A P dopant on a S site (site 3 of 4) in trigonal PtSSe (space group P3m1, no. 156) (25% P substitution) was studied in optB88-vdW, where its mean density of states in a window of roughly ±0.4 eV centred on E<sub>F</sub> equals 0.244 states/eV per atom.
An Al dopant on a Sn site in orthorhombic TiSnS<sub>4</sub> (space group P222<sub>1</sub>, no. 17) (1 out of 4) was studied in DFT-r2SCAN, where its unit-cell edge length a equals 5.645 Å, its lattice parameter b equals 10.10 Å, its c-axis lattice parameter equals 5.587 Å, its mean dopant-site bond length (CN = 4) equals 2.244 Å and its lattice volume change on a per-atom basis equals -1.588 %.
An atomically thin sheet of CdMn<sub>2</sub>Br<sub>6</sub> was studied in DFT (LDA), where its highest spin moment of any atom equals 4.779 μB.
monoclinic Ag<sub>9</sub>Cu (space group C2/m, no. 12) was studied in PET-OMAD-S (machine-learned potential), where its G<sub>H</sub> equals 38.14 GPa, its polycrystalline Young's modulus (Hill) equals 103.3 GPa, its Poisson's ratio ν<sub>H</sub> in the Hill approximation equals 0.354, its polycrystalline longitudinal sound velocity equals 3.981 km s⁻¹, its polycrystalline shear wave velocity equals 1.892 km s⁻¹ and its Θ<sub>D</sub> (elastic) equals 250.9 K.
Within r2SCAN+rVV10, the monoclinic Cu<sub>2</sub>ZrSSeTe(001) surface (space group C2/m, no. 12) (21.1 Å thin film) is found to have an IP of 4.37 eV.
Within HSE06+D3(BJ), monoclinic Hf<sub>3</sub>TiBr<sub>10</sub>I<sub>2</sub> (space group Cm, no. 8) is found to have a magnetic moment per atom of 0.12 μB per atom.
The (001) surface of LiGdO2 (space group Pnma) (7.9 Å film) was studied in DFT-HSE06, where its magnetic moment per atom equals 1.75 μB per atom.
Within HISS, tetragonal MgZr<sub>4</sub>Cu (space group P4/mmm, no. 123) is found to have a computed E<sub>gap</sub> of 0.00 eV.
An Ag dopant on a Sn site in LiNbO3-type zinc metastannate (space group R3c, no. 161) (1 out of 8) was studied in DD-r2SCANH, where its total magnetization of the cell equals 1 μB and its highest spin moment of any atom equals 0.507 μB.
B substituting for Si in CdSiPAs (space group I212121) (1 in 10) was studied in DFT-PBEsol, where its computed max. energy gap near E<sub>F</sub> equals 1.056 eV and its computed highest occupied to lowest unoccupied eigenvalue gap equals 0.000 eV.
Within DFT-r2SCAN, orthorhombic Ca<sub>2</sub>SnSe<sub>4</sub> (space group Pbam, no. 55) is found to have a m<sub>e</sub>* of 0.30 m_e.
The (010) surface of Ir2NiCu2Al5 (space group Amm2) (4.2 Å film) was studied in DFT-HSE06, where its work function Φ equals 4.83 eV.